Computed values

Task: estimate the DFT (LDA) result for the (001) surface of NaBiSe2 (Fd-3m) (15.1 Å film).
Answer: E_vac − E_CBM 3.78 eV